With hybrid DFT (HSE06), we obtain for Ba$_3$AmTa$_2$O$_9$ (P$\bar{3}$m1) a computed band gap of 0.35 eV.

With DFT (r2SCAN), we obtain for FeNb$_3$S$_6$ (P6$_3$22) an electrons per atom (filled shells, Fe 3d) of 6.4, a band centre from the Fermi level (filled shells, Fe 3d) of -3.18 eV, an electrons per atom (filled shells, Nb 4d) of 4.1, an electrons per atom (filled shells, S 3p) of 4.5 and a band centre from the Fermi level (filled shells, S 3p) of -3.87 eV.

Calculations on Mg$_2$MoO$_4$ (P4$_1$22) with r2SCAN+U yield a mean Bader basin volume (Mg) of 4.9 Å³, a mean Bader basin volume (Mo) of 10.5 Å³ and a mean Bader basin volume (O) of 14.6 Å³.

Calculations on La2PtCuSi4 (Amm2) with DFT (r2SCAN) yield a states at the Fermi level per eV per atom of its element (La 5d) of 0.29, a states at the Fermi level per eV per atom of its element (La 4f) of 0.070, a states at the Fermi level per eV per atom of its element (Pt 5d) of 0.14, a states at the Fermi level per eV per atom of its element (Cu 3d) of 0.080 and a states at the Fermi level per eV per atom of its element (Si 3p) of 0.18.